Simulation summary

compound, space group, method, result
LaNiRh2Ga4, "R-3m, rhombohedral", DFT-r2SCAN, unscreened Drude plasma energy 4.48 eV; smallest principal Drude plasma energy ħω_p 2.67 eV; lowest plasmon frequency 14.19 eV; plasmonic FOM (−Re ε/Im ε) at 633 nm 0.18; solar-weighted absorptance of an optically thick sample 42 %; luminous transmittance T_lum for a 10 nm thin film 32 %
CeV2Al20, "Fd-3m, cubic", DFT-r2SCAN, lightness (L*) 83; a* (CIELAB colour) 3; CIELAB yellow-blue coordinate b* 1; C* 3
MgPd2, "C2/m, monoclinic", DFT-r2SCAN, volume-normalized absorption cross section of a small nanosphere in water (400–700 nm) 19 μm²/μm³; volume-normalized absorption cross section of a small nanosphere in water (700–1350 nm) 5.6 μm²/μm³
KBa2UO5, "Immm, orthorhombic", r²SCAN+U, modulus of the barium nuclear quadrupole coupling e²Qq/h 60.4 MHz; highest nuclear quadrupole resonance frequency of barium 33.6 MHz